Relaxed structures from a DFT study of a 6-layer stack of WS2 in AbA BcB CaC BcB CaC BcB stacking; sites lettered from the bottom, anions in capitals

They can include metastable forms, forms that only their symmetry keeps from distorting, and reference structures, such as a clean host or a free molecule. Many lattices were held, and may come from another functional.

A free-standing sheet (12 S and 6 W atoms), relaxed in r2SCAN+rVV10:
18
Lattice="2.7482 -1.5867 0 2.7482 1.5867 0 0 0 49" pbc="T T F"
S 0 0 7.304
W 1.832 0 8.869
S 0 0 10.434
S 1.832 0 13.564
W 3.664 0 15.128
S 1.832 0 16.694
S 3.664 0 19.812
W 0 0 21.377
S 3.664 0 22.942
S 1.832 0 26.059
W 3.664 0 27.624
S 1.832 0 29.188
S 3.664 0 32.307
W 0 0 33.871
S 3.664 0 35.436
S 1.832 0 38.565
W 3.664 0 40.13
S 1.832 0 41.695

A free-standing sheet (12 S and 6 W atoms), relaxed in rev-vdW-DF2:
18
Lattice="2.7455 -1.5851 0 2.7455 1.5851 0 0 0 49" pbc="T T F"
S 0 0 7.397
W 1.83 0 8.975
S 0 0 10.555
S 1.83 0 13.606
W 3.661 0 15.185
S 1.83 0 16.765
S 3.661 0 19.816
W 0 0 21.395
S 3.661 0 22.974
S 1.83 0 26.025
W 3.661 0 27.605
S 1.83 0 29.184
S 3.661 0 32.235
W 0 0 33.815
S 3.661 0 35.394
S 1.83 0 38.445
W 3.661 0 40.025
S 1.83 0 41.603

A free-standing sheet (12 S and 6 W atoms), relaxed in optB86b-vdW:
18
Lattice="2.7439 -1.5842 0 2.7439 1.5842 0 0 0 49" pbc="T T F"
S 0 0 7.357
W 1.829 0 8.935
S 0 0 10.516
S 1.829 0 13.583
W 3.659 0 15.162
S 1.829 0 16.742
S 3.659 0 19.808
W 0 0 21.387
S 3.659 0 22.967
S 1.829 0 26.032
W 3.659 0 27.612
S 1.829 0 29.193
S 3.659 0 32.258
W 0 0 33.838
S 3.659 0 35.418
S 1.829 0 38.484
W 3.659 0 40.064
S 1.829 0 41.643

A free-standing sheet (12 S and 6 W atoms), relaxed in LDA:
18
Lattice="2.7114 -1.5654 0 2.7114 1.5654 0 0 0 49" pbc="T T F"
S 0 0 7.758
W 1.808 0 9.322
S 0 0 10.889
S 1.808 0 13.823
W 3.615 0 15.388
S 1.808 0 16.955
S 3.615 0 19.895
W 0 0 21.461
S 3.615 0 23.027
S 1.808 0 25.971
W 3.615 0 27.537
S 1.808 0 29.104
S 3.615 0 32.046
W 0 0 33.612
S 3.615 0 35.178
S 1.808 0 38.112
W 3.615 0 39.678
S 1.808 0 41.243
